compound  symmetry  system  theory  remark  result
BP  F4̄3m, no. 216  in tension along [110], other stresses relaxed  r²SCAN  past the first instability in r2SCAN  volume change at 22.5% tensile strain 15.6 %; volume change at 25% tensile strain 16.8 %; volume change at 27.5% tensile strain 18.0 %; volume change at 30% tensile strain 18.9 %; volume change at 32.5% tensile strain 19.8 %
beta-Si₃N₄  -  Os incorporated on the Si sublattice, charge +1, spin 1/2, about Cs symmetry, nucleus: Si with 4 N at 1.73 Å, 5.36 Å from the atom with the most spin, mean of 2 alike  PBEsol on HSE06 geometries  the isotropic part lacks core polarization  isotropic hyperfine interaction with the ²⁹Si nucleus -3.49 MHz; ²⁹Si anisotropic HFCC A_aniso (A∥ = A_iso + 2A_aniso) -0.41 MHz
indium gallium oxide (amorphous, 1 In per 2 Ga)  -  Ga atom (bonded to 4 O; to 5 O without the defect; 2.35 Å from the defect) at interstitial H (charge -1; as a hydroxyl; nearest metals Ga at 2.4 Å, Ga at 2.4 Å, Ga at 2.5 Å, Ga at 2.7 Å and In at 2.9 Å)  r²SCAN  not checked against measurements; a learned potential made the glass; metals trap two of the electrons, and in HSE06 such forms are almost never as stable as charge +1; includes a lasting rearrangement of the glass; without the cell's charged background, about 0.2 eV higher per unit of positive charge; with the core hole its sign may differ  initial-state gallium 1s core-electron binding energy minus its mean value in the film without defects 0.39 eV; Ga 1s BE shift (initial state only, same atom, defective minus pristine) 0.02 eV
gallium zinc oxide (amorphous, 2 Ga per 1 Zn)  -  O atom (bonded to 2 Ga and 1 Zn; 2.20 Å from the defect) at interstitial H (charge -1; as a hydroxyl; nearest metals Ga at 2.5 Å, Ga at 2.5 Å, Ga at 2.6 Å, Ga at 3.0 Å and Ga at 3.1 Å)  HSE06 on r2SCAN geometries  such values missed their lab check; a learned potential made the glass; metals trap two of the electrons; includes a lasting rearrangement of the glass  ¹⁷O quadrupolar coupling constant C_Q 5.61 MHz